Computed values

formula & space group & functional & result \\
\hline
Tl2HgGeS4 & I-42m, #121 & r2SCAN+rVV10 & energy of formation -0.43 eV per atom \\
MgSnS2 & I41/amd, #141 & DFT-HSE06 & computed least direct gap 0.62 eV \\
LiIrAl2 & Fm-3m, #225 & anisotropic Eliashberg theory in PBEsol & superconducting temperature by anisotropic Eliashberg theory 0.6 K \\
KNaO & P4/nmm, #129 & DFT-r2SCAN & volume 16.2 Å³ per atom \\